Ag₉Cu (space group P4/m) by DFT-LDA (remark: doubtful: it includes the strain energy of another functional's geometry) -> E_form 0.1 eV/atom
SnSTe (space group Imma), (110) surface, 5.5 Å film by HSE -> valence band maximum below the vacuum level 5.0 eV
CsSn₂Br₅ (space group Fmmm), neutral vacant Br site (VBr) (4-fold site), 32-atom cell, μi = μi(pure element) by GGA-PBEsol -> formation energy E_f 3.0 eV
CaY₅Ag₃ (space group Amm2) by r²SCAN -> alloy formation enthalpy from the P-62m parent compounds Ca₂Ag and Y₂Ag 29.57 meV/atom